Calculated properties

crystal	space group	case	functional	remark	result
Ni11V8O32	P-1	-	r²SCAN+U	-	formation enthalpy -1.84 eV atom⁻¹
hexagonal NdSiC$_6$	P6/mmm	-	r²SCAN+rVV10	-	bulk modulus B$_0$ 139 GPa
triclinic Ca$_2$Zr$_3$O$_8$(201) slab	P$\bar{1}$	-	r²SCAN	-	surface energy σ 1.02 J m-2
orthorhombic KBaAlTe$_3$	Pnma	Be substitutional on Al	derived from HSE06, and from the study of a defect (r²SCAN+rVV10, against HSE06's band edges, with one trapped carrier's self-interaction removed)	-	energy distance of the dopant acceptor level from the valence or conduction band edge, whichever is closer 0.63 eV
InGaHf2Se6	P3m1	-	r²SCAN+rVV10	-	bulk modulus B$_0$ 33 GPa
orthorhombic Hf$_4$ZnN$_2$(131) slab	Cmcm	-	r²SCAN	-	surface energy σ 2.14 J m-2
orthorhombic InNHF(010) slab	Pmn2$_1$	atoms: as cut	r²SCAN+rVV10	-	ionization energy (IE) calculated with a semilocal XC functional 8.31 eV; electron affinity at the semilocal level 6.80 eV
trigonal ThSi$_3$N(0001) slab	P$\bar{3}$m1	-	r²SCAN	-	ionization potential 3.87 eV
Pd3Au3Hg2Cd5	C2/m	-	r²SCAN	-	formation enthalpy -0.26 eV atom⁻¹
orthorhombic SrLa$_4$NiS$_4$	Cmcm	-	r²SCAN	-	formation enthalpy -1.97 eV atom⁻¹
tetragonal Cl4 Cs2 I2 Pd1	I4/mmm	-	HSEsol	-	calculated E$_{gap}$ 1.76 eV
tetragonal Ti$_4$CuGa$_{11}$	I4/mmm	-	r²SCAN	-	volume per atom 15.0 A^3/atom
orthorhombic Sr$_5$Ru$_3$H$_{16}$	Imm2	-	HSE	-	calculated direct band gap 2.33 eV; calculated band gap with SOC 2.27 eV
monoclinic KCuS$_4$	C2/c	-	HSE	-	formation enthalpy -0.42 eV atom⁻¹
monoclinic Ca$_7$Sc$_2$O$_{10}$	C2/m	-	HSE	-	calculated direct band gap 5.45 eV
monoclinic Al$_2$ZrSn$_4$O$_{13}$	P2/m	-	HSE	-	calculated E$_{gap}$ 3.08 eV
tetragonal ordered Ba$_{0.5}$Sr$_{0.5}$Pd$_2$Si$_2$(102) slab	P4/mmm	-	r²SCAN	-	surface energy σ 0.88 J m-2
A15 Ti$_3$Sb	-	-	r²SCAN	-	formation enthalpy -0.44 eV atom⁻¹
Sr10O(AsO4)6	P-6	-	HSE	-	formation enthalpy -2.39 eV atom⁻¹
RbNa2Al3Ti6N12	P-3m1	-	r²SCAN+rVV10	-	bulk modulus B$_0$ 187 GPa
SrRuSi2	Cmcm	-	r²SCAN	-	volumetric mass density 5.20 g/cm^3; formation energy with respect to competing phases 46 meV per atom; cohesion energy 4.95 eV atom⁻¹; total DOS at the Fermi energy 0.54 per eV per atom
tetragonal CsThIr$_4$Si$_4$	P4/mmm	-	r²SCAN+rVV10	-	bulk modulus B$_0$ 83 GPa
CuBe3AlO5	R-3m	(01-12) surface	r²SCAN	-	surface energy σ 1.46 J m-2
AlSiS3	P-1	-	HSE	-	calculated direct band gap 3.43 eV
orthorhombic Li$_{12}$HgCd$_5$S$_{12}$	Cmm2	-	r²SCAN+rVV10	-	bulk modulus B$_0$ 50 GPa
TaNi6Te2	I4mm	-	r²SCAN	-	mean surface energy of the equilibrium morphology 0.74 J m-2; fraction of the Wulff shape covered by the predominant {hkl} family 62 %; flatness of the crystal's equilibrium form 3.48; particle elongation (Gibbs–Wulff construction) 1; degree of sphericity of the equilibrium crystal habit 0.72; formation energy E$_f$ of 5 nm NPs -0.099 eV atom⁻¹
triclinic Zn$_{20}$BeS$_{20}$	P1	-	r²SCANh	-	calculated E$_{gap}$ 2.97 eV
cubic lanthanum	Fm$\bar{3}$m	-	r²SCAN+rVV10	-	net magnetization 0.01 μB/atom
monoclinic Nb$_6$AsSeS$_6$	Pm	-	r²SCAN	-	formation enthalpy -1.14 eV atom⁻¹
monoclinic Ba$_2$CeThO$_6$(110) slab	P2$_1$/c	-	r²SCAN	perhaps lowered by a distortion	surface energy σ 0.89 J m-2
tetragonal ScRu$_2$Si$_2$	I4/mmm	face: (0 0 1)	r²SCAN+rVV10	-	mean surface energy of the equilibrium morphology 2.16 J m-2; fraction of the Wulff shape covered by the predominant {hkl} family 33 %; flatness of the crystal's equilibrium form 1.37; particle elongation (Gibbs–Wulff construction) 1; degree of sphericity of the equilibrium crystal habit 0.95; formation energy E$_f$ of 5 nm NPs -0.577 eV atom⁻¹
orthorhombic RbB$_4$CN$_3$(001) slab	Cmcm	-	r²SCAN	may be polar	surface energy σ 0.57 J m-2